Simulation summary

- Cr2Si (space group Cmcm): r2SCAN density ρ 5.77 g/cm³, signed distance to the hull of all other phases (positive above) 63 meV/atom, cohesive energy Ec 4.01 eV per atom, DOS at EF 0.54 per eV per atom
- B5AsN4 (space group P1): r²SCAN+rVV10 density ρ 3.14 g/cm³, signed distance to the hull of all other phases (positive above) 76 meV/atom, cohesive energy Ec 6.45 eV per atom, DOS at EF 0.01 per eV per atom
- Mn2Al9 (space group Amm2): r2SCAN density ρ 3.58 g/cm³, signed distance to the hull of all other phases (positive above) 33 meV/atom, cohesive energy Ec 3.66 eV per atom, DOS at EF 0.32 per eV per atom
- YAuRu2O6 (space group P-3): r2SCAN density ρ 7.49 g/cm³, signed distance to the hull of all other phases (positive above) 106 meV/atom, cohesive energy Ec 5.35 eV per atom, DOS at EF 0.28 per eV per atom
- NaCa2Se (space group R-3m): r2SCAN density ρ 2.15 g/cm³, signed distance to the hull of all other phases (positive above) 37 meV/atom, cohesive energy Ec 3.07 eV per atom, DOS at EF 0.31 per eV per atom
- Cu3Ni2Re2O12 (space group Pn-3): r²SCAN+U density ρ 7.22 g/cm³, signed distance to the hull of all other phases (positive above) 68 meV/atom
- Fr5BiH2 (space group I4/mcm): r²SCAN+rVV10 density ρ 6.25 g/cm³, signed distance to the hull of all other phases (positive above) 21 meV/atom
- MnCo2CuInSi (space group P4mm): r2SCAN density ρ 8.19 g/cm³, signed distance to the hull of all other phases (positive above) 172 meV/atom, cohesive energy Ec 4.12 eV per atom, DOS at EF 0.27 per eV per atom
- RhVS3 (space group Pnma): r²SCAN+rVV10 density ρ 5.00 g/cm³, signed distance to the hull of all other phases (positive above) 91 meV/atom, cohesive energy Ec 4.86 eV per atom
- AlPO4 (space group P2_1): r2SCAN density ρ 2.47 g/cm³, signed distance to the hull of all other phases (positive above) 245 meV/atom, cohesive energy Ec 5.67 eV per atom; vs observed: AlPO4 (hexagonal, P3121): density = 2.59 g/cm³ (298 K)
- YMoN2 (space group Pnma): r2SCAN density ρ 7.37 g/cm³, signed distance to the hull of all other phases (positive above) -60 meV/atom, cohesive energy Ec 6.14 eV per atom, DOS at EF 0.08 per eV per atom
- Mn2InTiTe5 (space group P3): r²SCAN+rVV10 density ρ 5.44 g/cm³, signed distance to the hull of all other phases (positive above) 41 meV/atom, cohesive energy Ec 3.59 eV per atom, DOS at EF 0.16 per eV per atom